Calculated properties

Q: What does ωB97M-V/SMD//B3LYP-D4 give for the breaking of the Al-O bond in [Al(OH)3-OSi(OH)3]⁻ (a model cluster for aluminum silicate) by HF in aqueous solution (explicit solvation by 3 further H2O, 1 mol dm⁻³ etchant, mechanism in which the metal first coordinates the new ligand) (remark: this method missed its lab check; in ωB97M-V/SMD it lies below a neighboring minimum, so is no barrier from that side; includes the metal's uptake of water; the metal may hold too few waters; forms with a further bridge, which can be much lower, were left out)?
A: The Gibbs free energy change from the isolated reactants to transition state 3 (aluminum–oxygen bond scission) at 25 °C is 0.7 kJ/mol.

Task: estimate the HSE06//r2SCAN+rVV10 result for a restructured fluorinated (10-10)-oriented wurtzite ZnO surface with F, after exchanging 4.5 × 10¹⁴ O atoms/cm² for 2 F apiece (1.34 nm² surface cell) (remark: a rebuilt layer, which a real surface needn't reach).
Answer: modification-induced vacuum level shift, measured against the potential deep inside the slab -0.17 eV

Q: What does ωB97X-D3(BJ) give for gaseous SnMe3(iPr)⁺ (doublet, cation of: isopropyltrimethyltin)?
A: The shortest Sn–C bond length (central atom to ligand) is 2.107 Å, the max. central atom-ligand distance d(Sn-C) is 2.483 Å, the smallest C–Sn–C valence angle is 98 degrees and the ∠(C–Sn–C)_max is 118 degrees.

Q: What does rev-vdW-DF2 give for interstitial F in the subsurface of Al/Sc-terminated Al3Sc(111) (adsorbate density 10.3 F nm⁻² (9/cell), lowest-energy subsurface position of the weakest-bound atom for depths down to 2.15 Å, remaining adsorbates on the surface)?
A: The vertical offset of F above the highest atoms of the clean substrate is -0.62 Å, the F–Al nearest-neighbour distance is 1.94 Å, the F–Sc nearest-neighbour distance is 2.17 Å, the r(F···F) to the closest other F in the layer is 2.40 Å and the F Bader charge is -1.04 e.

Task: estimate the harmonic transition-state theory on RPBE//rev-vdW-DF2 result for *H2O + *F → *HF + *OH on Rh(111).
Answer: lg(k_rev/s⁻¹) at 300 °C, site-normalised, unit coverages 12.0

Task: estimate the rev-vdW-DF2 result for the band of the skeletal bend at B bonded to two Cl and Si (mixed with the skeletal bend at Si bonded to B and three Si; motion of the slab's own bonds; one mode per cell) at the reacting site after the step BCl3(g) → BCl2* + Cl* (at the two atoms of one dimer (bare Si and bare Si)) on Si(001)-(2×1) slab with the remaining surface sites passivated by hydrogen (cell area 2.4 nm²) (remark: not checked against measurements; the product may have lower forms).
Answer: infrared intensity per cell for polarization perpendicular to the surface 0.5 km/mol

Q: What does HSE06 (partly with r2SCAN force constants) + T-matrix and Boltzmann transport give for an Y-on-Ga substitution in ZnInGaO4 in R3m (ordered structure, neutral charge state, defect concentration 1×10²⁰ cm⁻³) (remark: the same calculation in r2SCAN missed its lab check; the real, disordered material conducts heat much less well)?
A: The mean phonon scattering rate at 0.5 THz due solely to defect-induced IFC changes is 0.0034 ns⁻¹, the mean phonon scattering rate at 1 THz due solely to defect-induced IFC changes is 0.058 ns⁻¹, the mean phonon scattering rate at 1.5 THz due solely to defect-induced IFC changes is 0.36 ns⁻¹, the mean phonon scattering rate at 2 THz due solely to defect-induced IFC changes is 2.2 ns⁻¹, the mean phonon scattering rate at 3 THz due solely to defect-induced IFC changes is 33 ns⁻¹ and the mean phonon scattering rate at 4 THz due solely to defect-induced IFC changes is 31 ns⁻¹.

Q: What does r2SCAN on r2SCAN+rVV10 geometries give for a surface C atom (bonded to 3 H, and to O of the adsorbate; 0.2 Å below the adsorbate-free surface's top heavy atom) beside reacted O3 (turned into CH3O3 (with CH3 from the slab, on Si)) on α-cristobalite SiO2(101) with 2.4 OSiMe3 and 2.4 OH per nm² (coverage 0.61 per nm²) (remark: one of several forms of this termination; other products may be lower)?
A: The ground-state partial charge on C from Bader analysis is 0.43 e and the final-state Bader charge of C, including the core-hole charge is -0.62 e.

Task: estimate the RPBE//r2SCAN+rVV10 result for the reaction Mo(NtBu)2(NMe2)2 → Mo(NtBu)2(NMe2)* + NMe2* (Mo(NtBu)2(NMe2)2 = bis(tert-butylimido)bis(dimethylamido)molybdenum) on Ru (0001), bare (1.57 nm² supercell) (remark: r2SCAN+rVV10 missed its lab check on barriers; a higher saddle may lie on the way; the saddle covers only part of the step; the saddle may be that of another motion).
Answer: ΔE‡ (from the adsorbed state) 0.21 eV, ETS − E(separated reactants) 0.77 eV and highest barrier measured from an on-path minimum -0.15 eV

Task: estimate the r2SCAN+rVV10 result for a surface Mo atom (bonded to 10 Mo, and to O of the adsorbate; 0.1 Å above the adsorbate-free surface's top heavy atom; one of 2 alike) beside the adsorbed product of the step OMe* → H2C=O* + H* (earlier: OMe is adsorbed alone) on bare Mo(110) (coverage 0.89 per nm²) (remark: the product may have lower forms).
Answer: shortest Mo–Mo bond length 2.67 Å, d_max(Mo–Mo) 3.19 Å and r(Mo_surf–O_ads) 2.20 Å

Task: estimate the rev-vdW-DF2 result for W((CH3)3CN)(N(CH3)2) adsorbed on W(110).
Answer: Bader charge on the adsorbate (net) -0.76 e, work function change upon adsorption at one adsorbate per 1.14 nm² -1.29 eV and upper end of the adsorbate's harmonic vibrational spectrum 3007 cm^-1

Q: What does r²SCAN give for a single Li impurity atom in amorphous BN with sp² bonding (q = +1 e, averaged over the simulation cells) (remark: not checked against measurements; the glass is a bond-switching model)?
A: The diffusion barrier for 10 Å of travel starting at the global-minimum site is 1.42 eV.

Q: What does r2SCAN on r2SCAN+rVV10 geometries give for reacted HCOOH (split into CHO2 (with no bond to the surface) and H (on N)) on NH2/NH3-terminated AlN(0001) (3:1, one adsorbate on each top Al atom) (1.00 nm⁻² coverage) (remark: the slab has an unscreened polarization field; other products may be lower)?
A: The change in the vacuum energy level from the adsorbate-free to the adsorbate-covered surface is 1.05 eV.

Task: estimate the r2SCAN+rVV10 result for the reaction BH3(g) → BH2* + H* (dissociative adsorption) at two neighbouring rebonded atoms at a step's foot (bare Ge and bare Ge) on otherwise H-passivated Si(001)-2×1 surface with rebonded SB steps (4.73 nm² surface cell) (remark: the saddle covers only a later part of the step).
Answer: ΔZPE of the activation barrier, relative to the path's initial state -0.02 eV and ZPE(TS) − ZPE(separated reactants) 0.01 eV

Task: estimate the HSE06 result for a Si-on-As substitution in As2Se3 in C2/m (Wyckoff letter i, multiplicity 4, bonded to 6 Se, mean bond length 2.68 Å) (remark: a less sure level; this method missed its lab check).
Answer: charge-state transition level (0/+) referenced to the VBM 1.01 eV and donor ionization energy (0/+) 0.01 eV

Q: What does rev-vdW-DF2 give for atomic Cl adsorbed on Ru/Si-terminated CsCl-type RuSi(110)?
A: The change in zero-point vibrational energy (ZPVE) upon adsorption is 0.02 eV, the Bader charge on the adsorbate (net) is -0.49 e, the work function change upon adsorption at one adsorbate per 0.97 nm² is 0.22 eV and the upper end of the adsorbate's harmonic vibrational spectrum is 222 cm^-1.

Task: estimate the PBEsol ΔSCF on r2SCAN geometries result for an O atom (bonded to 2 Ti at 1.80 to 2.65 Å and 1 Hf at 1.96 Å; bonded to the added Ti; 1.8 Å into the monoclinic HfO2(010) from the electrode's outer plane) at Ti on Hf's site (3.2 Å into the monoclinic HfO2(010) from the electrode's outer plane) in a stack of MIM structure with a monoclinic HfO2(010) dielectric, TiN(001) electrodes and 3.7 × 10¹⁴ cm⁻² of excess O (remark: atoms' shifts narrowly missed their lab check; one small model of the interface; the oxide's binding energies are probably too high).
Answer: Fermi-level-referenced O 1s binding energy (calibrated with one measured line) 529.89 eV

Q: What does r2SCAN-D4//ωB97X-D3(BJ) give for the Ga(OH2) + H channel of gas-phase GaH(OH2) dissociation (remark: not checked against measurements)?
A: The ΔE_diss(0 K) is 2.81 eV.

Q: What does PBE0-D3(BJ) give for gaseous BiMe2(CF3)?
A: The shortest centre–ligand Bi–C bond length is 2.243 Å, the longest Bi-C bond length, centre to ligand is 2.311 Å, the intrinsic atomic orbital (IAO) charge of the central Bi atom is 0.72 e and the Bader charge of the central Bi atom is 1.00 e.

Q: What does r²SCAN give for wurtzite GaN containing 41.7 at.% indium relative to total cations (fully relaxed, one Ga28In20N48 SQS, uniform switching through the layered hexagonal (P6_3/mmc) structure) (remark: the same calculation in r2SCAN+rVV10 missed its lab check; real films switch at far lower fields)?
A: The intrinsic Ec from the steepest slope of the path (forward) is 35.0 MV/cm and the intrinsic switching field from the maximum slope of the energy path, backward is 35.1 MV/cm.

Task: estimate the harmonic transition-state theory on optB88-vdW//rev-vdW-DF2 result for CH3N(CH2)CH2CN(CH3)CH3* → CH3N(CH)CH2CN(CH3)CH3* + H* on Co(0001) (remark: the same calculation in rev-vdW-DF2 missed its lab check on barriers).
Answer: log₁₀ of the forward rate constant kf (s⁻¹) at 200 °C 9.8, log₁₀ of the forward rate constant kf (s⁻¹) at 300 °C 10.3, log₁₀ of the forward rate constant kf (s⁻¹) at 400 °C 10.7 and lg(k_rev/s⁻¹) at 300 °C, site-normalised, unit coverages 8.7

Task: estimate the CCSD(T)//ωB97X-D3(BJ) result for the GeBr⁻ + O dissociation channel of electron attachment to an isolated GeOBr molecule (remark: not checked against measurements).
Answer: thermochemical threshold Eth(0 K) 2.72 eV

Task: estimate the r²SCAN result for a complex of a vacancy on the O sublattice and a H interstitial in HfZrO4 in Pc (+1 charge state, polar o-phase, Hf and Zr ordered on alternate (001) planes, O site with O–Hf = 2.04–2.14 Å (×2) and O–Zr = 2.17 Å (×1)) (remark: the H fills the vacancy).
Answer: average Bader charge of 2 O atoms 2.8 Å from the defect center -1.33 e, Bader partial charge q on one oxygen atom lying 2.9 Å from the defect center -1.32 e, Bader partial charge q on one oxygen atom lying 3.0 Å from the defect center -1.32 e, Bader partial charge q on one oxygen atom lying 3.1 Å from the defect center -1.34 e, Bader partial charge q on one zirconium atom lying 3.2 Å from the defect center 2.67 e and Bader partial charge q on one oxygen atom lying 3.4 Å from the defect center -1.33 e

Q: What does HSE06-D3(BJ)//r2SCAN+rVV10 give for the reaction O-H* + O-Hf(C5H5)(NMe2)2* → (O)2Hf(C5H5)(NMe2)* + HNMe2 (later ligand exchange; following O-H* + HfCp(NMe2)3 → O-Hf(C5H5)(NMe2)2* + HNMe2; the grafted Hf is bonded to one O and one OH of the surface) on hexagonal La2O3(0001) hydroxylated to 10.0 OH/nm² (1.20 nm² surface cell) (remark: r2SCAN+rVV10 missed its lab check on barriers)?
A: The reaction barrier is 0.31 eV, the activation energy of the reverse reaction starting from the adsorbed products is 0.42 eV and the ΔE‡_overall, largest rise from any state to a subsequent one, desorption step included is 0.61 eV.